## monoclinic Ba2LaSbO6 (C2/m), 6 GPa
PET-OMat-S (machine-learned potential) results
cell volume per atom: 15.8 Å³/atom